DFT results

When the reaction RuCpEt(CO)2 → Ru(C5H5)(CO)2* + Et* (RuCpEt(CO)2 = dicarbonyl(cyclopentadienyl)(ethyl)ruthenium) at a full inhibitor layer of acetic acid (bound by AcOH → C2H3O2* + ½ H2; 5.6 per nm²) on TiN(100) (clean surface) (1.78 nm² of surface per supercell) is calculated with r2SCAN+rVV10 (remark: an unconfirmed saddle), the Bader net atomic charge of the reacting Ti at the saddle point is 1.94 e, the Bader net atomic charge of the reacting Ru at the saddle point is 0.61 e and the Bader net atomic charge of the reacting C at the saddle point is 0.11 e.